Simulation summary

[LDA] gamma-GaSe: CBM effective mass = 0.10 m0; vs experiment: GaSe (phase not stated): electron mass 0.17 m_e (in the basal plane, direct-gap conduction band minimum)
[r2SCAN+rVV10] Pb3CdO4 in P4mm, two-dimensional structure, 2 layers thick: CBM effective mass = 0.46 m0
[PBE+D3] Cd3ZnS3Se in Amm2: CBM effective mass = 0.11 m0
[MS2] PbZnSe2 in R3m: CBM effective mass = 0.15 m0
[GGA-PBE] NbTaN2 in Pc (remark: doubtful): CBM effective mass = 0.50 m0
[GGA-PBEsol] AlScB2N4 in Pm: CBM effective mass = 0.88 m0
[LDA] GeBiSbSe4 in R3m (remark: doubtful: the gap is so narrow that the bands may be inverted): CBM effective mass = 0.16 m0
[LDA] NbCoPb in F-43m: CBM effective mass = 1.28 m0
[LDA] BN in P-6m2, two-dimensional structure, 3 layers thick: CBM effective mass = 0.51 m0
[LDA] ZnGeO2 in Pm: CBM effective mass = 0.44 m0
[GGA-PBEsol] Sc3InGa2N6 in P2/m: CBM effective mass = 0.33 m0
[GGA-PBEsol] NbTaK2S6 in Pm (remark: doubtful: the gap is so narrow that the bands may be inverted): CBM effective mass = 0.40 m0